At the DFT (r2SCAN) level, Ge3Se2O4 [No. 1] (remark: doubtful: the cell and its end members may not have kept one structure) shows an E_mix (ref. GeO2 and GeSe2, both P3121) of 69.33 meV per atom.